DFT results

Crystal  Functional  Remark  Thermochemical threshold energy at 0 K [eV]
gas-phase electron-impact dissociative ionization e + InBr₃ → InBr₂⁺ + Br + 2e  ωB97M-V//ωB97X-D3(BJ)  not checked against measurements  10.90